monoclinic PdNb in C2/m, no. 12 / PET-MAD-S 1.6 (machine-learned potential) / formation enthalpy: -0.3 eV/atom
orthorhombic Ti2ZrSiO8 in Cmmm, no. 65 / HSE06 / formation enthalpy: -3.1 eV/atom
TlHgInBr3Cl3 in P1 / LDA (remark: doubtful: it includes the strain energy of another functional's geometry) / formation enthalpy: -1.0 eV/atom
orthorhombic ordered Ta0.5Nb0.5Ni in Imma, no. 74 / vdW-DF2 / formation enthalpy: -0.2 eV/atom
AgSn2As3 in Cc / PBEsol+D3(BJ) (remark: doubtful: it includes the strain energy of another functional's geometry) / formation enthalpy: 0.1 eV/atom
orthorhombic Ru2ScLiO6 in Pmc21, no. 26 / PBEsol / formation enthalpy: -1.8 eV/atom
BaCa3Zr2Ti2O12 in R3m / PBEsol / formation enthalpy: -3.3 eV/atom
BaNi3 in P63/mmc / r2SCAN / formation enthalpy: 0.0 eV/atom
trigonal NiCo2Fe3 in P3m1, no. 156 / HSE06 (remark: not the ground state; doubtful: it includes the strain energy of another functional's geometry) / formation enthalpy: 0.1 eV/atom
RbTl2ClBr2 in Cm / PET-OMat-S (machine-learned potential) / formation enthalpy: -1.4 eV/atom
Pt2S3Se in Cm, sheet, 1 layer / r²SCAN+D3(BJ) / formation enthalpy: -0.4 eV/atom
tetragonal Zn3TiSc2 in P4/mmm, no. 123 / PBEsol / formation enthalpy: -0.3 eV/atom
BaSbAsP in Cm / SOGGA11 / formation enthalpy: -0.5 eV/atom
monoclinic Ag2RbCs3PAs in Pm, no. 6 / r2SCAN / formation enthalpy: -0.4 eV/atom
MgAg2Cu in I-4m2 / PBEsol / formation enthalpy: -0.1 eV/atom
monoclinic Cd3LiKO4 in Cm, no. 8 / SevenNet-0 (machine-learned potential) / formation enthalpy: -1.3 eV/atom
tetragonal ordered ZnS0.5Se0.5 in I-42d, no. 122 / TM / formation enthalpy: -0.7 eV/atom
triclinic SnLiRbBr3Cl3 in P1, no. 1 / r2SCAN / formation enthalpy: -1.5 eV/atom
rhombohedral Au3Ba4 in R-3m, no. 166 / PET-OMat-S (machine-learned potential) / formation enthalpy: -0.6 eV/atom
YPd2Si2 in I4/mmm / r2SCAN / formation enthalpy: -1.0 eV/atom
Si5C3 in P3m1 / MS-PBEl (remark: doubtful: it includes the strain energy of another functional's geometry) / formation enthalpy: 0.1 eV/atom
hexagonal Ag7Au2 in P-62m, no. 189 / PBEsol / formation enthalpy: 0.0 eV/atom
SrRuAgP in P4/nmm / HSE06 (remark: doubtful: it includes the strain energy of another functional's geometry) / formation enthalpy: -0.7 eV/atom
tetragonal Ir3CoFe2Ti6 in I4mm, no. 107 / r²SCAN+rVV10 (remark: doubtful: it includes the strain energy of another functional's geometry) / formation enthalpy: -0.7 eV/atom